Calculated properties

TiO2:Al,F (rutile, 1 Al_Ti + 1 F_O in 8 f.u.), lowest-energy arrangement identified, coherent (110) epitaxial film on RuO2, Cm, a ≤ b in the ideal rutile setting, single-domain constant-strain response at 0 K | r2SCAN+rVV10 with PBEsol's Born charges and ε∞ (remark: this method missed its lab check; the cell is polar, so this may be a frozen ferroelectric's response; undoped rutile TiO2 comes out much too soft) | lowest principal value of the static dielectric constant κ 72.1 | intermediate principal value of the static permittivity tensor 93.3 | largest principal zero-frequency dielectric constant 186
Sr4Ti3O10:La,Al (RP structure, 2 La_Sr and 2 Al_Ti per 2 f.u.), lowest arrangement found, stress-free, space group P1, the ideal Ruddlesden-Popper cell's axes a ≤ b, single domain at 0 K and fixed strain | DFT-PBEsol (remark: the same calculation in r2SCAN+rVV10 missed its lab check; functionals disagree on whether it's polar; the cell is polar, so this may be a frozen ferroelectric's response) | lowest principal value of the static dielectric constant κ 25.0 | intermediate principal value of the static permittivity tensor 54.9 | largest principal zero-frequency dielectric constant 57.6
(111)-stacked superlattice of SrO and BaO, both in the sodium chloride structure, P-3m1 symmetry, 2/1 cation layers per period, zero-stress geometry, a ≤ b ≤ c in pseudocubic notation, single-domain state at constant strain and 0 K | DFT (LDA) (remark: not checked against measurements) | lowest principal value of the static dielectric constant κ 26.4 | intermediate principal value of the static permittivity tensor 28.8 | largest principal zero-frequency dielectric constant 28.8
TiO2 (rutile phase, 8-f.u. supercell, 6 Ti replaced with Sn), single quasi-random configuration, monoclinic Cm, ideal rutile axes a ≤ b, monodomain at 0 K, cell clamped at its zero-stress dimensions | r2SCAN+rVV10 with PBEsol's Born charges and ε∞ (remark: this method missed its lab check; functionals disagree over twofold along one direction; functionals disagree on whether it's polar; the cell is polar, so this may be a frozen ferroelectric's response; undoped rutile TiO2 comes out much too soft) | lowest principal value of the static dielectric constant κ 17.0 | intermediate principal value of the static permittivity tensor 20.7 | largest principal zero-frequency dielectric constant 119
oxygen-deficient Al-doped rutile TiO2 (2 Ti-site Al and 1 O vacancy in 16 f.u.), most stable configuration found, (101)-oriented film coherently strained on MoO2, P1 symmetry, axes of the ideal rutile cell, monodomain, 0 K, fixed strain | DFT (LDA) (remark: the same calculation in r2SCAN+rVV10 missed its lab check; the rutile cell can't hold a distortion that may lower it; for one orientation of the dopants; the cell is polar, so this may be a frozen ferroelectric's response; undoped rutile TiO2 comes out much too soft) | lowest principal value of the static dielectric constant κ 35.8 | intermediate principal value of the static permittivity tensor 106 | largest principal zero-frequency dielectric constant 201
rutile TiO2 supercell (8 formula units) with 1 Nd and 1 Ta substituting for Ti atoms, lowest-energy configuration found, relaxed to zero stress, space group P1, ideal rutile axes with a ≤ b, single domain at 0 K and constant strain | r2SCAN+rVV10 with PBEsol's Born charges and ε∞ (remark: this method missed its lab check; functionals give different forms of the rutile cell; functionals disagree over twofold along one direction; the cell is polar, so this may be a frozen ferroelectric's response; undoped rutile TiO2 comes out much too soft) | lowest principal value of the static dielectric constant κ 50.2 | intermediate principal value of the static permittivity tensor 68.1 | largest principal zero-frequency dielectric constant 94.2